As substituting for Al near the interface of Al2O3 with the cation-terminated In0.5Ga0.5As(001) surface, 3.2 Å into the amorphous Al2O3 from interface 1, the upper cation-terminated (001) face of In0.5Ga0.5As against Al2O3, at a site bonded to 4 O, Fermi level at the VBM of In0.5Ga0.5As, against grey As and fcc Al by HISS (remark: one site in one model; not converged with the cell's size; a hybrid's energy for a metal is a doubtful reference; not checked against measurements) => E_f (q = 0) 6.09 eV
HfH(cyclo[CCHCHCHCH]) adsorbed on Hf/N-terminated HfN(100) by rev-vdW-DF2 (remark: this method missed its lab check) => energy of formation from Hf(s), CH4(g) and H2(g) 4.20 eV
H-occupied O vacancy in amorphous In-Si oxide with In:Si = 14:1, mean over 5 sites with 4 In around the site, Fermi level at the conduction band minimum, against ½O2 and ½H2 by HSE06 hybrid DFT (remark: a learned potential made the glass; not checked against measurements; some of its traps are shallow in r2SCAN, and may ionise in a larger cell; at some sites another trap is over 1 eV lower) => E_f (q = -1) 5.02 eV
SiH3SiHSiH3 adsorbed on Si-terminated Mo5Si3(110) by RPBE//rev-vdW-DF2 (remark: the same calculation in rev-vdW-DF2 missed its lab check) => formation energy relative to SiH4(g) and H2(g) -0.45 eV
AlHCp adsorbed on Al/Ru-terminated RuAl(110) by r2SCAN+rVV10//rev-vdW-DF2 (remark: the same calculation in rev-vdW-DF2 missed its lab check; an adsorbate's ring lies on the surface, and has nearly left its metal; some starts fell apart, so it may be short-lived; the slab's lower magnetic state isn't used) => energy of formation from Al(s), CH4(g) and H2(g) 3.52 eV
interstitial Cl in amorphous In-Ga-O with an In/Ga atomic ratio of 1/5, mean over sites, Fermi level at the conduction band minimum, against ½Cl2 by HISS (remark: a learned potential made the glass; not checked against measurements) => E_f (q = -1) -1.43 eV
CH3CHC adsorbed on Rh(100) by optB88-vdW//rev-vdW-DF2 (remark: the same calculation in rev-vdW-DF2 missed its lab check) => formation energy relative to CH4(g) and H2(g) 1.91 eV
an O vacancy near the interface of ZrO2/SiO2 on Si(001), 4.7 Å into the amorphous ZrO2 from interface 3, the second interface of SiO2 with ZrO2, at a site bonded to 3 Zr, Fermi level at the VBM of Si, against O2 molecules by r2SCAN meta-GGA (remark: one site in one model; not checked against measurements) => E_f (q = +1) 6.23 eV, E_f (q = 0) 6.55 eV
Co(CH3N(CH2)CH2CH2N(CH3)CH3) adsorbed on Co/Si-terminated CoSi2(110) by RPBE//rev-vdW-DF2 (remark: the same calculation in rev-vdW-DF2 missed its lab check) => formation energy referenced to solid Co and gas-phase CH4, NH3 and H2 7.04 eV
Pt(CH3)(cod) adsorbed on Pt(111), cod: 1,5-cyclooctadiene by optB88-vdW//rev-vdW-DF2 (remark: the same calculation in rev-vdW-DF2 missed its lab check) => energy of formation from Pt(s), CH4(g) and H2(g) 6.93 eV
atomic O on O-precovered Ru(10-15) (8.9 O/nm²), 1.69 nm² cell by rev-vdW-DF2 (remark: this method missed its lab check on clean surfaces; the layer rearranges into a lower form than its reference; the search may have missed a lower arrangement of the layer) => formation energy relative to H2O(g) and H2(g) 0.31 eV
oxygen interstitial close to the amorphous Al2O3/amorphous InGa3Zn2O8 interface, 6.9 Å into the amorphous InGa3Zn2O8 from interface 2, bonded to 2 O at charge +2, bonded to 1 Ga + 2 In at charge -2, Fermi level at the VBM of amorphous InGa3Zn2O8, against O2 molecules by r2SCAN meta-GGA (remark: one site in one model; includes a wider rearrangement of the stack; the defect moves or rebonds away from this site; not converged with the cell's size; its depth differs with its charge; not checked against measurements) => E_f (q = -1) 1.82 eV
atomic C adsorbed on Ru/Si-terminated CsCl-type RuSi(110) precovered with 14.4 Si per nm², 0.97 nm² cell by optB88-vdW//rev-vdW-DF2 (remark: the same calculation in rev-vdW-DF2 missed its lab check on clean surfaces; the surface itself rearranges) => formation energy relative to CH4(g) and H2(g) 1.40 eV, adsorption energy penalty vs. the clean surface (positive = weaker binding) -0.78 eV
interstitial C near the interface of nitrided SiO2 on the polar faces of 4H-SiC, 1.2 Å into the amorphous SiO2 from interface 1, the Si face, (0001), of 4H-SiC against nitrided SiO2, bonded to 1 C + 1 H at charge +2, bonded to 1 C + 1 H + 2 Si at charge -2, Fermi level at the VBM of 4H-SiC, against graphite by r2SCAN meta-GGA (remark: one site in one model; the defect moves or rebonds away from this site; not checked against measurements) => E_f (q = +1) -0.04 eV, E_f (q = 0) 0.52 eV, E_f (q = -1) 3.23 eV, E_f (q = -2) 5.89 eV
F on O's site in amorphous In-Ga-Zn oxide (In:Ga:Zn = 2:1:2), at an O site originally bonded to Ga at 1.90 Å, In at 2.04 Å, In at 2.11 Å, Fermi level at the conduction band minimum, against ½F2 and ½O2 by HSE06 hybrid DFT (remark: a learned potential made the glass; not checked against measurements; one site in one model) => E_f (q = +1) -1.52 eV
O vacancy near the interface of HfO2/SiO2 on the (001) surface of Si, 3.6 Å into the amorphous HfO2 from interface 3, the second interface of SiO2 with HfO2, at a site bonded to 3 Hf, Fermi level at the VBM of Si, against O2 molecules by HISS (remark: one site in one model; not converged with the cell's size; a lower structure may be missing; not checked against measurements) => E_f (q = +2) 5.29 eV